First-principles data

Y substituting for Al at the (01-12) twin boundary in corundum Al2O3, charge 0, one solute atom per 0.98 nm²; DD-PBE0 (remark: not checked against measurements); ΔE_seg for the lowest-energy segregation site, bulk Al2O3 substitutional reference (negative = attractive): -1.26 eV
wz-GaN with a cation-site B concentration of 25%, stress-free, one quasi-random Ga36B12N48 cell, single domain; r2SCAN+rVV10 (remark: not checked against measurements); elastic stiffness C11: 430 GPa; elastic stiffness C12: 149 GPa; elastic stiffness C13: 109 GPa; elastic stiffness C33: 419 GPa; elastic stiffness C44: 116 GPa
breaking of the germanium–oxygen bond of Ge(OH)3-OSiH3, a cluster mimicking the oxide formed from SiGe, by the Cl⁻ ion in water, 3 further explicit waters, etchant at 1 mol/L, associative path; PBE0-D3(BJ)/SMD//B3LYP-D4 (remark: this method missed its lab check; the change with temperature is unreliable); log10(k_Eyring/s⁻¹) per bond at 80 °C with 1 mol/L etchant: -0.1
zincblende Ge0.5Si0.5, bromine substitutional on germanium, with the pure elements as reservoirs; HSE06 (remark: a lower state may be missing; not checked against measurements); formation energy for EF in the middle of the band gap: 3.48 eV; stable charge state q at midgap EF: 1 e; formation energy (charge +1, Fermi level at VBM): 2.93 eV; formation energy (charge 0, Fermi level at VBM): 3.67 eV
hexagonal La2O3, manganese substitutional on lanthanum, net spin 2 μB at charge +4 and 1 μB at charge +3; r2SCAN (remark: the spin is unsure; may be a broken-symmetry spin state; one charge would lose its carrier to a band; the host also self-traps holes; from an extrapolated curve; such barriers missed their lab check, and real ones can be far lower); Marcus hole-capture barrier, q = +3: 0.30 eV
Ga-Zn-O in the amorphous phase (Ga:Zn at. ratio 2:1), Ga atom (bonded to 4 O and 1 H; to 5 O without the defect; 1.94 Å from the defect) at an O vacancy holding one H (charge -1; as H on metal; the missing O was bonded to 3 Ga; nearest metals Ga at 1.9 Å, Ga at 1.9 Å, Ga at 2.3 Å, Zn at 3.2 Å and Ga at 3.3 Å); r2SCAN (remark: not checked against measurements; a learned potential made the glass; metals trap two of the electrons, and in HSE06 such forms are almost never as stable as charge +1; without the cell's charged background, about 0.2 eV higher per unit of positive charge; with the core hole its sign may differ); initial-state Ga 1s binding energy relative to the average for gallium in the defect-free film: 0.84 eV; Ga 1s binding energy shift in the initial-state approximation, relative to the same atom without the defect: 0.54 eV
Cu2O(100) with a bridging OH density of 5.6 nm⁻², as a model of the native oxide on Cu, bis(ethylcyclopentadienyl)ruthenium adsorbed on a full inhibitor layer of bis(dimethylamino)dimethylsilane (bound by SiMe2(NMe2)2 + H* → SiC4H12N* + C2H7N; 1.4 per nm²), less one molecule per cell,, 1.43 nm² cell; transition-state theory on r2SCAN+rVV10 (remark: not checked against measurements; with estimated vibrations); Arrhenius desorption activation energy of the intact molecule at 250 °C: 1.16 eV; log10(A_des / s⁻¹) for molecular desorption at 250 °C: 18.2; log10[k_des,mol (s⁻¹)] at 150 °C: 4.4; log10[k_des,mol (s⁻¹)] at 250 °C: 7.0; log10[k_des,mol (s⁻¹)] at 350 °C: 8.8
an isolated pair of neutral Kr and W atoms, lowest electronic state found, positive if the W end is positive; scalar-relativistic r2SCAN; dipole moment at a separation of 1.4 Å: -0.26 D; dipole moment at a separation of 1.5 Å: -0.40 D; dipole moment at a separation of 1.6 Å: -0.62 D; dipole moment at a separation of 1.8 Å: -1.22 D; dipole moment at a separation of 2 Å: -1.94 D; dipole moment at a separation of 2.2 Å: -3.72 D
clean Ru(0001), N atom (in C8H20N2Si; bonded to 2 C and Si) of reacted SiH2(NEt2)2 (split into C8H20N2Si (on Ru) and 2 × H (on Ru)), coverage 0.63 per nm²; r2SCAN ΔSCF on r2SCAN+rVV10 geometries (remark: not checked against measurements; other products may be lower); core-level N 1s binding-energy shift (relative to N bonded to 2 C and Si in gaseous SiH2(NEt2)2, after adding the adsorbate-free surface's work function): -0.40 eV; initial-state part of the N 1s shift (relative to N bonded to 2 C and Si in gaseous SiH2(NEt2)2, after adding the adsorbate-free surface's work function): 1.78 eV; final-state (screening) part of the N 1s shift (relative to N bonded to 2 C and Si in gaseous SiH2(NEt2)2, after adding the adsorbate-free surface's work function): -2.18 eV
β-Ga2O3, zinc substitutional on gallium, charge 0, spin 1/2, on the Ga site with 4 O at a mean 1.84 Å, about Cs symmetry, nucleus: Ga with 6 O at 1.92 to 2.08 Å, 2.05 Å from the atom with the most spin, mean of 2 alike; r2SCAN on HSE06 geometries; ⁶⁹Ga quadrupolar coupling constant CQ: 12.4 MHz; local spin population from Voronoi analysis: -0.007 electrons
the reaction SiH3SiHSiH3* → SiH3SiH* + SiH3* on Si-terminated tetragonal MoSi2(112); harmonic transition-state theory on RPBE//rev-vdW-DF2 (remark: the saddle is mainly another motion than the bond's breaking); log10 of the rate constant of the forward reaction in s⁻¹ at 200 °C: 4.9; log10 of the rate constant of the forward reaction in s⁻¹ at 300 °C: 6.2; log10 of the rate constant of the forward reaction in s⁻¹ at 400 °C: 7.1; log10 kb (s⁻¹ per site, unit coverages) at 300 °C: 2.7
In-Ga-Zn oxide (amorphous, 2:1:1 metal atomic ratio), metal with a share of the trapped electrons at an O vacancy (charge 0); HSE06 on r2SCAN geometries (remark: such values missed their lab check; a learned potential made the glass; some sites may ionize in a larger cell); greatest absolute value of e²qQ/h (C_Q) for ⁷¹Ga among 16 such sites occupied by gallium: 32.9 MHz; 1σ spread of the ⁷¹Ga NQCC (C_Q, absolute value) across 16 Ga-occupied sites: 5.6 MHz
Langmuir–Hinshelwood step RhF6* + SiH3* → RhF5* + SiH3F* on the Si termination of RhSi(011) (structure type MnP, lattice constants b < a < c); harmonic transition-state theory on RPBE//rev-vdW-DF2 (remark: only an estimate, as no saddle converged); log10 k_fwd (s⁻¹ per site, unit coverages) at 200 °C: 7.1; log10 k_fwd (s⁻¹ per site, unit coverages) at 300 °C: 8.0; log10 k_fwd (s⁻¹ per site, unit coverages) at 400 °C: 8.7; log10 kb (s⁻¹ per site, unit coverages) at 300 °C: -4.7
In-Ga-Zn oxide (amorphous, 1:3:2 metal atomic ratio), Ga atom (bonded to 4 O; 3.99 Å from the defect) at an O vacancy holding two H (charge 0; as two H on metals; the missing O was bonded to 1 In, 1 Ga and 2 Zn; nearest metals Zn at 1.7 Å, Ga at 1.9 Å, Zn at 2.3 Å, In at 2.4 Å and Zn at 3.5 Å); HSE06 on r2SCAN geometries (remark: such values missed their lab check; a learned potential made the glass); ⁷¹Ga quadrupolar coupling constant C_Q: 19.4 MHz
H interstitial in an amorphous In-Zn mixed oxide (In:Zn = 1:2 by moles of metal), Fermi level at the conduction band minimum, against ½H2; r2SCAN (remark: a learned potential made the glass; not checked against measurements); standard deviation over samples of the formation energy at the most stable site, charge +1: 0.15 eV; standard deviation across samples of the formation energy at the most stable site in charge state -1 (hydride only for charge -1): 0.13 eV
hexafluoroacetylacetone (enol) adsorbed on amorphous Si2N2O with 1.7 NH2, 3.4 OH and 3.4 NH per nm², coverage 0.85 per nm², reacted: split into C5HO2F6 (unbound) and H (on N), 1 O-H bond opened; HSE06-D3//r2SCAN+rVV10 (remark: not checked against measurements; one small patch, and a learned potential made the glass; the surface is metastable, as it has a lower form; other products may be lower); energy change on reactive adsorption of the gas-phase molecule (negative if exothermic): -0.91 eV
gaseous IrF(CO), name: carbonylfluoroiridium; ωB97M-V without VV10//ωB97X-D3(BJ) (remark: not checked against measurements); α_iso (static, electronic): 7.39 Å3
GaP, silicon substitutional on gallium, in the growth that favours it most, with chemical potentials relative to the elements of -0.25 eV for Si and -0.94 eV for Ga; r2SCAN with HSE06 band edges (remark: not converged with the cell's size; not checked against measurements); formation energy (charge 0, Fermi level at VBM): 1.19 eV
a shorted capacitor of tetragonal (P4mm) PbTiO3 (001) between Pt(001) electrodes, 17 cation planes thick, ending in PbO, fcc Pt strained to fit the film, abrupt single-domain model, planes counted from the interface that the polarization points away from; r2SCAN+rVV10 (remark: not checked against measurements); mean cation Bader charge q_Bader in cation plane 7: 1.43 e; mean cation Bader charge q_Bader in cation plane 8: 2.29 e; mean cation Bader charge q_Bader in cation plane 9: 1.43 e; mean cation Bader charge q_Bader in cation plane 10: 2.29 e; mean cation Bader charge q_Bader in cation plane 11: 1.43 e; mean cation Bader charge q_Bader in cation plane 12: 2.29 e
gas-phase reaction SiCl3(NEtMe) → SiHCl3 + MeN=CHMe; transition-state theory on r2SCAN-D4//PBE0-D3(BJ) (remark: not checked against measurements); log10 of the HPL rate constant k∞ in s⁻¹ at 200 °C: -16.5; log10 of the HPL rate constant k∞ in s⁻¹ at 300 °C: -11.4; log10 of the HPL rate constant k∞ in s⁻¹ at 400 °C: -7.7
initially unpassivated nickel (111) surface with chlorine adsorbed to an areal density of 19.2 atoms/nm², reaction Cl(g) → Cl(surface), 0.62 nm² cell; rev-vdW-DF2//r2SCAN+rVV10 (remark: r2SCAN+rVV10 missed its lab check; a lower structure may exist; a rebuilt layer, which a real surface needn't reach; its electronic state is in doubt); cumulative average reaction energy up to this coverage, starting from zero: -2.55 eV
β-phase Si3N4(0001) with surface group densities of 6.0 nm⁻² (NH2) and 6.0 nm⁻² (NH), reaction N-H* + SiH2I2 → N-SiH2I* + HI (first ligand exchange), 1.50 nm² cell; ωB97M-V//r2SCAN+rVV10 with a CCSD(T) cluster correction (remark: r2SCAN+rVV10 missed its lab check on barriers); energy barrier measured from the adsorbed state: 0.23 eV; saddle-point energy relative to the separated reactants: -0.42 eV; Ea,rev (from adsorbed products): 0.57 eV; effective energy barrier including the desorption step (largest climb from any state to any later state): 0.74 eV
bare (010) surface of NiSi (space group Pnma, b < a and b < c), C atom (bonded to O and Co, and to Si of the surface) of intact adsorbed CoCp(CO)2, coverage 0.89 per nm²; r2SCAN on r2SCAN+rVV10 geometries (remark: the thin slab distorts; the surface is metastable, as it has a lower form; partly dissociated, with a bond stretched by over 18%; a bond of the surface opens); Q_Bader of C (ground state): 0.45 e; net Bader charge of the core-ionized carbon atom, core-hole charge included: -0.15 e; core-hole-induced increase in the adsorbate's Bader electron count (overestimates CT): 0.97
Ga-Zn-O in the amorphous phase (Ga:Zn at. ratio 1:5), Zn atom (with a share of the trapped electrons; neighbours O at 2.02, 2.06 and 2.17 Å; nearest metal Zn at 2.51 Å; 3.29 Å from the defect) at an O vacancy holding one H (charge -1; as H on metal; the missing O was bonded to 4 Zn; nearest metals Zn at 1.8 Å, Zn at 1.8 Å, Zn at 2.2 Å, Zn at 2.7 Å and Zn at 3.3 Å); LAK ΔSCF on r2SCAN geometries (remark: not checked against measurements; a learned potential made the glass; metals trap two of the electrons, and in HSE06 such forms are almost never as stable as charge +1; without the cell's charged background, about 0.2 eV higher per unit of positive charge); core-electron binding energy shift ΔCEBE of Zn 2p from the Zn mean in the defect-free film: -0.10 eV
O vacancy in amorphous In–Ga–Zn–O with a cation ratio In:Ga:Zn of 5:1:3, 168-atom sample no. 3; DD-PBE0 (remark: a learned potential made the glass; not checked against measurements); long-range Em from the lowest-energy site in the +2 charge state: 1.63 eV
NH2* + O* → NH* + OH* step on the (100) surface of TiN with mixed N/Ti termination; optB88-vdW//rev-vdW-DF2 (remark: not checked against measurements); reaction energy with each species adsorbed separately: 0.65 eV
α-cristobalite SiO2(101) with 4.9 Q3 silanols (single Si-OH) per nm², reaction O-AlMe2* + H → O-AlMe* + CH4 (ligand's removal by a hydrogen atom; following O-H* + AlMe3 → O-AlMe2* + CH4; the grafted Al is bonded to one O and one OH of the surface), 1.63 nm² cell; transition-state theory on RPBE//r2SCAN+rVV10 (remark: not checked against measurements); log10 of the reaction rate per free site in s⁻¹ from the gas at 1 Torr and 100 °C: -6.0; log10 of the reaction rate per free site in s⁻¹ from the gas at 1 Torr and 200 °C: -3.8; log10 of the reaction rate per free site in s⁻¹ from the gas at 1 Torr and 300 °C: -2.4; log10 of the reaction rate per free site in s⁻¹ from the gas at 1 Torr and 400 °C: -1.4
Be-substituted InAs (F-43m, 1.56% Be occupancy on the In site, 2.8×10²⁰ cm⁻³), periodic array of neutral dopants, at the undoped r2SCAN+rVV10 lattice, no spin-orbit coupling; r2SCAN (remark: not checked against measurements); hole Fermi energy (Ev − EF) with the acceptors replaced by host atoms and their holes compensated by jellium: 0.115 eV
single Rh adatom on a monolayer of Rh adopting the in-plane lattice of Cu(111); transition-state theory on r2SCAN+rVV10 (remark: not checked against measurements; the slab's magnetism may be an artefact; the added element's arrangement is assumed; the prefactor is assumed, and may be tenfold off; only a scale, as the barrier is under 3 kT); surface-diffusion hop rate per path, lowest-barrier direction, 100 °C: 4.2e+11 s⁻¹; surface-diffusion hop rate per path, lowest-barrier direction, 250 °C: 1.4e+12 s⁻¹; surface-diffusion hop rate per path, lowest-barrier direction, 400 °C: 2.8e+12 s⁻¹
hydroxylated (-111) surface of monoclinic HfO2 with 2.3 terminal and 2.3 bridging OH groups per nm², adsorbed product of the step O-H* + TiCl4 → O-TiCl3* + HCl, coverage 0.76 per nm²; r2SCAN on r2SCAN+rVV10 geometries (remark: the product may have lower forms); adsorption-induced vacuum level shift ΔE_vac (relative to the surface without adsorbate): 0.77 eV
Al3Ta (I4/mmm), off-center Cl on Ta's site, D022 structure; LAK + defect scattering theory (remark: not checked against measurements; only the initial slope, as a whole at.% may add far less; spin-orbit coupling would change it); direction-averaged residual resistivity per atomic percent in the dilute limit: 97.6 μΩ cm per at.%
inward diffusion of O at the Al/Ir-terminated IrAl(110) surface, 2.0 O atoms/nm², from its most stable site on the surface to that up to 2.15 Å deep; rev-vdW-DF2 (remark: not checked against measurements); effective barrier for the overall process, ZPE not included: 3.54 eV; zero-point energy (ZPE) contribution to the activation barrier: -0.02 eV; attempt frequency at 300 °C: 8.4e+12 s⁻¹